First-principles data

Crystal	Symmetry	Method	Vibrational Helmholtz energy A_vib at 50 K [meV per atom]	Vibrational Helmholtz energy A_vib at 100 K [meV per atom]	Vibrational Helmholtz energy A_vib at 200 K [meV per atom]	Vibrational Helmholtz energy A_vib at 298 K [meV per atom]	Vibrational Helmholtz energy A_vib at 600 K [meV per atom]	Vibrational Helmholtz energy A_vib at 1000 K [meV per atom]
hexagonal scandium telluride (Sc5Te3)	P6_3/mcm	r2SCAN	28	25	5	-26	-165	-408
triclinic copper magnesium oxide (Cu2Mg7O9)	P-1	r2SCAN	69	68	63	50	-24	-178
tetragonal TiW3 intermetallic	P4/mmm	r2SCAN	33	30	12	-15	-143	-372
monoclinic iron niobium telluride (FeNbTe3)	P2_1/m	r2SCAN+rVV10	25	20	-4	-39	-189	-448
Na2Ni3(PO4)2(OH)2	C2/m	r2SCAN+U	104	103	94	80	5	-146
rhombohedral DyAl3(BO3)4	R32	r2SCAN	109	108	104	94	37	-89
orthorhombic SrAg2SiS4	I222	r2SCAN	35	30	8	-24	-163	-407
orthorhombic C2H3N	Cmc2_1	r2SCAN+rVV10	212	211	203	191	133	19
monoclinic Ba2V(BO3)2	C2/m	r2SCAN+U	83	81	71	54	-33	-199
Sr5V3O12F	P63/m	r2SCAN	63	61	48	27	-72	-260
MgTiO3	P-1	r2SCAN	76	75	68	55	-20	-174
orthorhombic NiSi2P3	Imm2	r2SCAN	58	56	47	29	-62	-240
cubic Cr4GeS8	F-43m	r2SCAN	47	45	34	13	-90	-285
rhombohedral calcium palladium fluoride (CaPdF6)	R-3	r2SCAN	54	51	38	16	-89	-285
chalcopyrite ZnSiSb2	-	r2SCAN+rVV10	32	27	7	-25	-163	-405
orthorhombic zinc vanadium sulfide (ZnV2S4)	Ima2	r2SCAN	44	42	30	9	-98	-298
cubic Mg6GeO8	Fm-3m	r2SCAN	76	76	71	60	-7	-151
Eu2TiO5	Pnma	r2SCAN	61	59	49	31	-61	-239
orthorhombic CuMnAsS4	Imma	r2SCAN	36	33	18	-9	-131	-352
orthorhombic strontium calcium tungsten nitride (SrCa2WN4)	Pbca	r2SCAN	61	59	47	27	-71	-258
orthorhombic Tl2P2S6	Immm	r2SCAN	39	32	7	-27	-172	-423
(H3O)Nd(SO4)2	P21/c	r2SCAN+rVV10	135	134	126	113	45	-92
β-In(IO3)3	-	r2SCAN+rVV10	64	62	49	29	-69	-255
monoclinic In3AsSe3	Cm	r2SCAN+rVV10	24	17	-9	-47	-205	-475
monoclinic AlPSe	C2/m	r2SCAN+rVV10	44	40	24	-1	-118	-331
orthorhombic Sn2(BF4)F3	Pnma	r2SCAN+rVV10	59	54	37	11	-107	-317
rhombohedral barium titanium tantalum oxide (Ba7Ti2Ta4O21)	R-3m	r2SCAN	58	56	44	24	-75	-262
jervisite (NaScSi2O6)	-	r2SCAN	87	86	80	67	-4	-150
K2CoSe2	Ibam	r2SCAN+rVV10	23	17	-8	-45	-201	-467
monoclinic Na2Fe(SO4)F3	P2_1/m	r2SCAN+U	70	68	56	36	-59	-239
monoclinic BaBiO(BO3)	C2/m	r2SCAN	74	71	56	34	-67	-255
cubic K4Al3Si3O12Cl	P-43n	r2SCAN	80	78	69	52	-33	-199